| crystal | symmetry | system | method | remark | energy of substitution [eV] |
|---|---|---|---|---|---|
| wolframite-type ScTaO4 | P2/c | As substituting for Sc, 1 in 4 | r2SCAN+rVV10 | - | 7.98 |
| NiY2Ge6 | Pm | point defect Hf_Y (10-fold site), sublattice concentration 1/8 | DFT (LDA) | doubtful: it includes the strain energy of another functional's geometry | 0.91 |
| RhMoZrHf | P4mm | point defect Pd_Rh, sublattice concentration 1/8 | MACE-MPA-0 (machine-learned potential) | - | 0.24 |
| InNi6Ta | P4/mmm | point defect Ag_Ni (next to 2 In, 8 Ni and 2 Ta), sublattice concentration 1/24 | MACE-MPA-0 (machine-learned potential) | - | 1.32 |
| Th3P4-type Pa3As4 | - | point defect P_As, sublattice concentration 1/16 | DFT-HSE06 | doubtful: it includes the strain energy of another functional's geometry | -0.32 |
| AlZnY2 | Amm2 | point defect Sn_Zn, sublattice concentration 1/6 | DFT-HSE06 | - | -1.01 |
| InScMgCa | F-43m | point defect Li_Mg, sublattice concentration 1/8 | DFT-r2SCAN | - | -0.01 |
| Zn4PdBa2Ge3 | C222 | point defect Cu_Zn (site 3 of 3), sublattice concentration 1/12 | PET-OMAD-S (machine-learned potential) | - | 0.35 |
| Ga3Mn2 | P4/m | point defect Sn_Ga (next to 8 Ga and 4 Mn), sublattice concentration 1/18 | DFT-r2SCAN | - | 1.19 |
| BaCaCuBiO5 | P4mm | Cl substituting for O (4-fold site), 1 in 20 | r2SCAN+D3(BJ)-ATM | doubtful: it includes the strain energy of another functional's geometry | 1.53 |
| Al5Ga3N4P4 | Pm | point defect Hg_Ga (next to 3 N and 1 P), sublattice concentration 1/6 | MACE-MPA-0 (machine-learned potential) | - | 1.59 |
| TiAl2 | Cmmm | Li substituting for Al (site 1 of 3), 1 in 24 | DFT-r2SCAN | - | 0.81 |
| pyrochlore Pt2Tl2O7 | - | point defect In_Tl, sublattice concentration 1/8 | MACE-MPA-0 (machine-learned potential) | - | -2.14 |
| Sc2YN3 | Cmcm | point defect C_N (next to 4 Sc and 1 Y), sublattice concentration 1/18 | rev-vdW-DF2 | doubtful: it includes the strain energy of another functional's geometry | 4.34 |
| cubic diamond (C) | - | point defect Se_C, sublattice concentration 1/54 | WC | - | 13.87 |
| Ba4Mg3Ag | P4/mmm | Pb substituting for Mg (14-fold site), 1 in 12 | PET-MAD-S 1.6 (machine-learned potential) | - | -1.65 |